crystal & symmetry & system & theory & result \\
\hline
Sc2AsS & C2/m & - & DFT-HSE06 & N(E) within ~0.4 eV of E_F 0.331 states/eV per atom \\
Pd4ZnCuAl2 & Cmmm & - & HISS & N(E) within ~0.4 eV of E_F 0.275 states/eV per atom; G_Hill 42.80 GPa; Young's modulus (Voigt–Reuss–Hill average) 118.1 GPa; highest Γ-point phonon frequency of the simulation cell 286.9 1/cm; energy of mixing ΔE_mix (reference states: Pd2CuAl and Pd2ZnAl, both in space group I4/mmm) 7.342 meV atom⁻¹; Poisson's ratio (Voigt–Reuss–Hill average) 0.380 \\
Mg2HfZr7Zn2 & I4mm & +3% uniaxial strain along [001] & DFT-HSE06 & N(E) within ~0.4 eV of E_F 0.611 states/eV per atom; strain-induced change in total energy 2.660 meV atom⁻¹; stress along the uniaxial loading direction (positive for tension) 0.857 GPa \\
ScPdAgZn & Imm2 & - & HSE12s & N(E) within ~0.4 eV of E_F 0.448 states/eV per atom \\
GaIn4AsN4 & Cm & - & DFT-HSE06 & N(E) within ~0.4 eV of E_F 0.058 states/eV per atom; energy of mixing ΔE_mix (reference states: GaIn4N5 and GaIn4As5, both in space group Imm2) 120.6 meV atom⁻¹ \\
Ni3PdSi8 & Pm-3m & - & DFT-PBEsol & N(E) within ~0.4 eV of E_F 0.290 states/eV per atom; energy of mixing ΔE_mix (reference states: NiSi2 and PdSi2, both in space group Fm-3m) 13.46 meV atom⁻¹ \\
NiPdZn10 & C2/m & - & DFT (LDA) & N(E) within ~0.4 eV of E_F 0.256 states/eV per atom \\
Zr2VMo & R-3m & - & DFT (LDA) & N(E) within ~0.4 eV of E_F 1.559 states/eV per atom; highest spin magnetic moment among all atomic sites 1.539 μ_B \\